Computed values

At the RPBE//rev-vdW-DF2 level, C6H6 adlayer on the Ru(10-15) surface (1.35 nm² cell) (remark: not checked against measurements) shows a mean energy of adsorption per adsorbed species at 0.7 nm⁻² (more negative = stronger binding, zero = unbound) of -0.94 eV, a mean energy of adsorption per adsorbed species at 1.5 nm⁻² (more negative = stronger binding, zero = unbound) of -0.85 eV, a mean energy of adsorption per adsorbed species at 2.2 nm⁻² (more negative = stronger binding, zero = unbound) of -0.47 eV and a mean energy of adsorption per adsorbed species at 3.0 nm⁻² (more negative = stronger binding, zero = unbound) of -0.23 eV. At the RPBE//rev-vdW-DF2 level, the (112) facet of tetragonal MoSi2, Si-terminated, with adsorbed NO (1.24 nm² cell) (remark: not checked against measurements) shows a mean energy of adsorption per adsorbed species at 0.8 nm⁻² (more negative = stronger binding, zero = unbound) of -1.74 eV. According to rev-vdW-DF2, atomic zinc overlayer on the tungsten (110) surface (1.14 nm² cell) (remark: not checked against measurements; at best metastable in rev-vdW-DF2; lies above a mixture of thinner and denser layers in rev-vdW-DF2) has a mean energy of adsorption per adsorbed species at 14.9 nm⁻² (more negative = stronger binding, zero = unbound) of -1.67 eV. According to r2SCAN+rVV10//rev-vdW-DF2, NH3 adlayer on the Mo(111) surface (1.2 nm² cell) (remark: at best metastable in rev-vdW-DF2) has a mean energy of adsorption per adsorbed species at 10.0 nm⁻² (more negative = stronger binding, zero = unbound) of -0.62 eV. At the rev-vdW-DF2 level, the CH3* adlayer on β-Mo2N(001) (Mo/N termination) (1.08 nm² cell) (remark: not checked against measurements; the surface itself rearranges; at best metastable in rev-vdW-DF2; lies above a mixture of thinner and denser layers in rev-vdW-DF2) shows a mean energy of adsorption per adsorbed species at 12.0 nm⁻² (more negative = stronger binding, zero = unbound) of -1.31 eV. According to RPBE//rev-vdW-DF2, C2H4 adlayer on the Rh(111) surface (1.01 nm² cell) has a mean energy of adsorption per adsorbed species at 1.0 nm⁻² (more negative = stronger binding, zero = unbound) of -0.52 eV, a mean energy of adsorption per adsorbed species at 2.0 nm⁻² (more negative = stronger binding, zero = unbound) of -0.48 eV, a mean energy of adsorption per adsorbed species at 3.0 nm⁻² (more negative = stronger binding, zero = unbound) of -0.44 eV, a mean energy of adsorption per adsorbed species at 4.0 nm⁻² (more negative = stronger binding, zero = unbound) of -0.40 eV, a mean energy of adsorption per adsorbed species at 5.0 nm⁻² (more negative = stronger binding, zero = unbound) of -0.25 eV and a mean energy of adsorption per adsorbed species at 6.0 nm⁻² (more negative = stronger binding, zero = unbound) of -0.01 eV. At the optB88-vdW//rev-vdW-DF2 level, the (110) facet of CoSi2, Co/Si-terminated, with adsorbed NO (1.21 nm² cell) (remark: not checked against measurements; the surface itself rearranges; at best metastable in rev-vdW-DF2; a forced packing, past saturation) shows a mean energy of adsorption per adsorbed species at 13.2 nm⁻² (more negative = stronger binding, zero = unbound) of -1.37 eV. At the optB88-vdW//rev-vdW-DF2 level, a NO adlayer on the Al-terminated γ-TiAl(110) surface (1.37 nm² cell) (remark: not checked against measurements; at best metastable in rev-vdW-DF2; a structure isn't fully relaxed) shows a mean energy of adsorption per adsorbed species at 11.0 nm⁻² (more negative = stronger binding, zero = unbound) of -2.81 eV. At the rev-vdW-DF2 level, an overlayer of C2H4 on Si-terminated MnP-type RhSi(011) (axes b < a < c) (1.58 nm² cell) (remark: not checked against measurements; lies above a mixture of thinner and denser layers in rev-vdW-DF2) shows a mean energy of adsorption per adsorbed species at 1.9 nm⁻² (more negative = stronger binding, zero = unbound) of -1.01 eV, a mean energy of adsorption per adsorbed species at 2.5 nm⁻² (more negative = stronger binding, zero = unbound) of -0.95 eV and a mean energy of adsorption per adsorbed species at 3.8 nm⁻² (more negative = stronger binding, zero = unbound) of -0.95 eV. At the optB88-vdW//rev-vdW-DF2 level, the NH3 adlayer on the Si-terminated ZrSi2(021) surface (c < a < b) (0.92 nm² cell) (remark: not checked against measurements) shows a mean energy of adsorption per adsorbed species at 1.1 nm⁻² (more negative = stronger binding, zero = unbound) of -0.96 eV, a mean energy of adsorption per adsorbed species at 2.2 nm⁻² (more negative = stronger binding, zero = unbound) of -0.87 eV, a mean energy of adsorption per adsorbed species at 3.3 nm⁻² (more negative = stronger binding, zero = unbound) of -0.78 eV, a mean energy of adsorption per adsorbed species at 4.4 nm⁻² (more negative = stronger binding, zero = unbound) of -0.71 eV, a mean energy of adsorption per adsorbed species at 5.5 nm⁻² (more negative = stronger binding, zero = unbound) of -0.61 eV and a mean energy of adsorption per adsorbed species at 6.6 nm⁻² (more negative = stronger binding, zero = unbound) of -0.54 eV. At the RPBE//rev-vdW-DF2 level, NH3 adlayer on the Co(0001) surface (0.85 nm² cell) (remark: not checked against measurements) shows a mean energy of adsorption per adsorbed species at 1.2 nm⁻² (more negative = stronger binding, zero = unbound) of -0.40 eV, a mean energy of adsorption per adsorbed species at 2.4 nm⁻² (more negative = stronger binding, zero = unbound) of -0.30 eV, a mean energy of adsorption per adsorbed species at 3.5 nm⁻² (more negative = stronger binding, zero = unbound) of -0.20 eV, a mean energy of adsorption per adsorbed species at 4.7 nm⁻² (more negative = stronger binding, zero = unbound) of -0.13 eV and a mean energy of adsorption per adsorbed species at 5.9 nm⁻² (more negative = stronger binding, zero = unbound) of 0.02 eV. According to RPBE//rev-vdW-DF2, an adsorbate layer of N(CH3)3 on Al3Ti(110) with Al termination (1.4 nm² cell) (remark: not checked against measurements; at best metastable in rev-vdW-DF2) has a mean energy of adsorption per adsorbed species at 2.9 nm⁻² (more negative = stronger binding, zero = unbound) of 0.14 eV. At the optB88-vdW//rev-vdW-DF2 level, the (110) facet of IrAl, Al/Ir-terminated, with adsorbed AlCl (1.02 nm² cell) (remark: not checked against measurements) shows a mean energy of adsorption per adsorbed species at 1.0 nm⁻² (more negative = stronger binding, zero = unbound) of -3.25 eV, a mean energy of adsorption per adsorbed species at 2.9 nm⁻² (more negative = stronger binding, zero = unbound) of -3.22 eV, a mean energy of adsorption per adsorbed species at 3.9 nm⁻² (more negative = stronger binding, zero = unbound) of -3.23 eV, a mean energy of adsorption per adsorbed species at 4.9 nm⁻² (more negative = stronger binding, zero = unbound) of -3.18 eV, a mean energy of adsorption per adsorbed species at 5.9 nm⁻² (more negative = stronger binding, zero = unbound) of -3.13 eV and a mean energy of adsorption per adsorbed species at 6.8 nm⁻² (more negative = stronger binding, zero = unbound) of -3.05 eV. At the rev-vdW-DF2 level, an adlayer of tmeda on Co/Si-terminated CoSi(100) (1.56 nm² cell, tmeda: tetramethylethylenediamine) (remark: not checked against measurements; lies above a mixture of thinner and denser layers in rev-vdW-DF2) shows a mean energy of adsorption per adsorbed species at 1.9 nm⁻² (more negative = stronger binding, zero = unbound) of -1.47 eV. According to optB88-vdW//rev-vdW-DF2, C2H4 adlayer on the Ir(111) surface (1.03 nm² cell) (remark: at best metastable in rev-vdW-DF2; a forced packing, past saturation) has a mean energy of adsorption per adsorbed species at 8.7 nm⁻² (more negative = stronger binding, zero = unbound) of 0.60 eV. According to optB88-vdW//rev-vdW-DF2, the (100) facet of HfN, Hf/N-terminated, with adsorbed NO (1.03 nm² cell) (remark: not checked against measurements; the surface itself rearranges; the program warned about an electronic state; may be far too high, as forms that rebuild the surface were set aside) has a mean energy of adsorption per adsorbed species at 8.8 nm⁻² (more negative = stronger binding, zero = unbound) of -2.34 eV. At the r2SCAN+rVV10//rev-vdW-DF2 level, an adsorbate layer of CH3 on Al3Ta(110) with Al termination (1.4 nm² cell) (remark: not checked against measurements) shows a mean energy of adsorption per adsorbed species at 0.7 nm⁻² (more negative = stronger binding, zero = unbound) of -1.94 eV, a mean energy of adsorption per adsorbed species at 2.9 nm⁻² (more negative = stronger binding, zero = unbound) of -1.86 eV, a mean energy of adsorption per adsorbed species at 4.3 nm⁻² (more negative = stronger binding, zero = unbound) of -1.82 eV, a mean energy of adsorption per adsorbed species at 5.7 nm⁻² (more negative = stronger binding, zero = unbound) of -1.77 eV, a mean energy of adsorption per adsorbed species at 7.2 nm⁻² (more negative = stronger binding, zero = unbound) of -1.72 eV and a mean energy of adsorption per adsorbed species at 8.6 nm⁻² (more negative = stronger binding, zero = unbound) of -1.65 eV. According to rev-vdW-DF2, the (110) facet of CoAl, Al/Co-terminated, with adsorbed N(CH3)3 (0.91 nm² cell) (remark: not checked against measurements) has a mean energy of adsorption per adsorbed species at 1.1 nm⁻² (more negative = stronger binding, zero = unbound) of -0.93 eV and a mean energy of adsorption per adsorbed species at 2.2 nm⁻² (more negative = stronger binding, zero = unbound) of -0.75 eV. According to rev-vdW-DF2, an adlayer of chd on Ru/Si-terminated CsCl-type RuSi(110) (1.7 nm² cell, chd: 1,3-cyclohexadiene) (remark: not checked against measurements; at best metastable in rev-vdW-DF2; a forced packing, past saturation) has a mean energy of adsorption per adsorbed species at 4.1 nm⁻² (more negative = stronger binding, zero = unbound) of -0.27 eV. At the r2SCAN+rVV10//rev-vdW-DF2 level, AlCl adlayer on the Ni(111) surface (0.85 nm² cell) (remark: not checked against measurements; a forced packing, past saturation) shows a mean energy of adsorption per adsorbed species at 11.8 nm⁻² (more negative = stronger binding, zero = unbound) of -2.77 eV. According to r2SCAN+rVV10//rev-vdW-DF2, adsorbed C2H4 on Si-terminated IrSi(011), with lattice axes ordered b < a < c (1.57 nm² cell) (remark: not checked against measurements) has a mean energy of adsorption per adsorbed species at 0.6 nm⁻² (more negative = stronger binding, zero = unbound) of -1.43 eV, a mean energy of adsorption per adsorbed species at 4.4 nm⁻² (more negative = stronger binding, zero = unbound) of -1.54 eV and a mean energy of adsorption per adsorbed species at 5.1 nm⁻² (more negative = stronger binding, zero = unbound) of -1.56 eV. At the r2SCAN+rVV10//rev-vdW-DF2 level, an adsorbate layer of NO on NiSi2(111) with Si termination (1.15 nm² cell) (remark: not checked against measurements; the surface itself rearranges; at best metastable in rev-vdW-DF2; may be too high, as it was run without spin) shows a mean energy of adsorption per adsorbed species at 7.8 nm⁻² (more negative = stronger binding, zero = unbound) of -2.07 eV and a mean energy of adsorption per adsorbed species at 8.7 nm⁻² (more negative = stronger binding, zero = unbound) of -2.06 eV. At the optB88-vdW//rev-vdW-DF2 level, an adlayer of AlCl on Cu(111) (0.9 nm² cell) (remark: not checked against measurements) shows a mean energy of adsorption per adsorbed species at 1.1 nm⁻² (more negative = stronger binding, zero = unbound) of -2.10 eV, a mean energy of adsorption per adsorbed species at 6.7 nm⁻² (more negative = stronger binding, zero = unbound) of -2.25 eV and a mean energy of adsorption per adsorbed species at 10.0 nm⁻² (more negative = stronger binding, zero = unbound) of -2.08 eV. According to RPBE//rev-vdW-DF2, an overlayer of CO on Si-terminated C49-TiSi2(021) (a < c < b setting) (1.36 nm² cell) (remark: not checked against measurements) has a mean energy of adsorption per adsorbed species at 0.7 nm⁻² (more negative = stronger binding, zero = unbound) of -0.69 eV, a mean energy of adsorption per adsorbed species at 2.2 nm⁻² (more negative = stronger binding, zero = unbound) of -0.69 eV, a mean energy of adsorption per adsorbed species at 3.7 nm⁻² (more negative = stronger binding, zero = unbound) of -0.70 eV, a mean energy of adsorption per adsorbed species at 5.9 nm⁻² (more negative = stronger binding, zero = unbound) of -0.66 eV, a mean energy of adsorption per adsorbed species at 7.4 nm⁻² (more negative = stronger binding, zero = unbound) of -0.64 eV and a mean energy of adsorption per adsorbed species at 9.6 nm⁻² (more negative = stronger binding, zero = unbound) of -0.45 eV.